DFT results

formula & functional & remark & log10 of the compensating charge per cm³ \\
\hline
WS$_{2}$ grown at 1100 °C (anion share 0.9) with Ta at a doping level of 10^20.7 cm⁻³ & VASP (PBEsol with hybrid band edges) & an upper limit & 12 \\
beryllium-doped GaAs with a dopant concentration of 10^18.2 cm⁻³, annealed at 400 °C after growth at 550 °C, an anion share of 0.55 and a hydrogen partial pressure of 10^−1 bar & VASP (PBEsol) & an upper limit & 12 \\
germanium doped with 10^19.92 gallium atoms/cm³ and 10^20 tin atoms/cm³ at a growth temperature of 900 °C & VASP (PBEsol) & an upper limit & 12 \\
GaAs, doped with 10^16.85 cm⁻³ Mg, grown at 580 °C with anion share 0.35 and 10^−1 bar of hydrogen, annealed at 550 °C & HSE (33% exact exchange) defect energies in mass action & an upper limit & 12 \\
Ge with 50% Si, doped with 10^19.8 cm⁻³ Ga, grown at 600 °C & HSE (25% exact exchange in Si, 33% in Ge) defect energies with mass action & an upper limit & 12 \\
WSe$_{2}$-based alloy (MoSe$_{2}$ fraction: 40%, dopant: Nb, doping level: 10^20.6/cm³, growth temp.: 1100 °C, anion share: 0.65) & VASP (PBEsol with hybrid band edges) & an upper limit & 12 \\
Ge:Ga (N_Ga = 10^19.95 cm⁻³, T$_{growth}$ = 425 °C) & our DFT code (r2SCAN) & an upper limit & 12 \\
germanium containing 10^19.75 aluminum atoms per cm³, grown in a 10^−1.5 bar hydrogen atmosphere at 675 °C and then heat-treated at 675 °C & VASP (PBEsol with hybrid band edges) & an upper limit & 12 \\